Simulation summary

Calculations on the reaction Si-O + HBr → Si-Br + H-O of one molecule with one Si-O bond in fluorosilicate glass (SiOF) with 7% F (modelled as Si36F8O68) (at one 1.59 Å bond picked as typical, with the attacked Si bonded to 1 F and 3 O, and the leaving O to 2 Si at an angle of 153° to the bond) with r2SCAN+rVV10 (remark: the glass is a bond-switching model) yield a zero-point correction to the energy of the molecule beside the bond before it reacts (relative to the free gas and the empty glass) of 0.05 eV.
Calculations on the reaction Si-Si + HCl → Si-Cl + H-Si of one molecule with one Si-Si bond in amorphous Si₄₄O₆₆ cell representing SiOₓ at x = 1.5 (at one 2.38 Å bond picked for a low transition state, with the attacked Si bonded to 3 O and 1 Si, and the leaving Si to 2 O and 2 Si at angles of 108°, 108° and 115° to the bond) with r2SCAN+rVV10 (remark: the glass is a bond-switching model) yield a zero-point correction to the energy of the molecule beside the bond before it reacts (relative to the free gas and the empty glass) of 0.05 eV and a zero-point correction to the reaction energy (from the free gas and the empty glass) of 0.12 eV.
Calculations on the reaction Ca-O + H2 → Ca-H + H-O of one molecule with one Ca-O bond in amorphous-phase CaMgSi₂O₆ (at one 2.24 Å bond picked for a low transition state, with the attacked Ca bonded to 5 O, and the leaving O to 1 Si, 1 Mg and 1 Ca at angles of 99° and 107° to the bond) with r2SCAN+rVV10 (remark: a learned potential made the glass; other bonds change too) yield a zero-point correction to the energy of the molecule beside the bond before it reacts (relative to the free gas and the empty glass) of 0.14 eV.
Calculations on the reaction Si-Si + NH3 → Si-NH2 + H-Si of one molecule with one Si-Si bond in amorphous SiOₓ with x = 1.75 (modelled as Si40O70) (at one 2.37 Å bond picked for a low transition state, with the attacked Si bonded to 3 O and 1 Si, and the leaving Si to 3 O and 1 Si at angles of 107°, 110° and 112° to the bond) with r2SCAN+rVV10 (remark: the glass is a bond-switching model) yield a zero-point correction to the energy of the molecule beside the bond before it reacts (relative to the free gas and the empty glass) of 0.11 eV, a zero-point correction to the transition-state energy (relative to the free gas and the empty glass) of 0.03 eV and a zero-point correction to the reaction energy (from the free gas and the empty glass) of 0.04 eV.
With r2SCAN+rVV10, we obtain for the reaction Si-CH3 + CH3OH → Si-OCH3 + CH4 of one molecule with one Si-CH3 bond in OSG network (SiCOH) of composition Si₃₀C₁₀O₅₅H₃₀ with a third as many CH3 groups as silicon atoms (at one 1.83 Å bond picked for a low transition state, with the attacked Si bonded to 3 O and 1 C, and the leaving C to 3 H and 1 Si at angles of 108°, 112° and 113° to the bond) (remark: the glass is a bond-switching model) a zero-point correction to the energy of the molecule beside the bond before it reacts (relative to the free gas and the empty glass) of 0.04 eV, a zero-point correction to the transition-state energy (relative to the free gas and the empty glass) of -0.08 eV and a zero-point correction to the reaction energy (from the free gas and the empty glass, with the by-product removed to the gas) of -0.02 eV.
With r2SCAN+rVV10, we obtain for the reaction Si-H + HCl → Si-Cl + H2 of one molecule with one Si-H bond in hydrogenated amorphous silicon carbon nitride (SiCN:H) with 21 at.% H (model composition Si₄₆N₃₂C₂₆H₂₈) (at one 1.49 Å bond picked as typical, with the attacked Si bonded to 1 H, 1 N and 2 C, and the leaving H to 1 Si) (remark: the glass is a bond-switching model; other bonds change too; this glass's gap and easiest reactions may be those of defects) a zero-point correction to the energy of the molecule beside the bond before it reacts (relative to the free gas and the empty glass) of 0.09 eV, a zero-point correction to the transition-state energy (relative to the free gas and the empty glass) of 0.06 eV and a zero-point correction to the reaction energy (from the free gas and the empty glass, with the by-product removed to the gas) of -0.10 eV.
With r2SCAN+rVV10, we obtain for the reaction Zn-O + H2 → Zn-H + H-O of one molecule with one Zn-O bond in amorphous Zn2SiO4 (at one 1.87 Å bond picked as typical, with the attacked Zn bonded to 4 O, and the leaving O to 1 Si and 2 Zn at angles of 111° and 127° to the bond) (remark: a learned potential made the glass) a zero-point correction to the energy of the molecule beside the bond before it reacts (relative to the free gas and the empty glass) of 0.12 eV.
Calculations on the reaction Ge-Ge + HCl → Ge-Cl + H-Ge of one molecule with one Ge-Ge bond in amorphous-phase GeSe (at one 2.47 Å bond picked as typical, with the attacked Ge bonded to 2 Se and 2 Ge, and the leaving Ge to 2 Se and 2 Ge at angles of 91°, 102° and 151° to the bond) with r2SCAN+rVV10 (remark: a learned potential made the glass) yield a zero-point correction to the energy of the molecule beside the bond before it reacts (relative to the free gas and the empty glass) of 0.03 eV and a zero-point correction to the reaction energy (from the free gas and the empty glass) of 0.03 eV.